Computed values

molybdenum [Im-3m], uniaxial tension along [100] superimposed on a constant hydrostatic pressure of 8 GPa, other stress components relaxed, stress and strain relative to the hydrostatic state by r2SCAN -> transverse strain ε_⊥ orthogonal to [010] and the load under an applied tensile strain of 15% -4.3 %
amorphous Al2O3 surface with an OH density of 7.2 nm⁻², reaction MoOF4 → MoOF3* + F* at a full inhibitor layer of (dimethylamino)trimethylsilane (bound by SiMe3(NMe2) + H* → SiC3H9* + C2H7N; 2.7 per nm²), less one molecule per cell,, 1.11 nm² supercell, gas pressure 10 Pa by transition-state theory on r2SCAN+rVV10 (remark: not checked against measurements; no saddle was found; one patch of a glass that a learned potential made; the product can fall back, so it assumes a further step that takes 1 s; the products lie above the transition state; the slab has a lower form; with estimated vibrations) -> lg(r_net / s⁻¹) per site, competing pathways excluded, T = 250 °C -4.8, lg(r_net / s⁻¹) per site, competing pathways excluded, T = 400 °C -6.3, lg(r_net / s⁻¹) per site, competing pathways excluded, T = 550 °C -7.7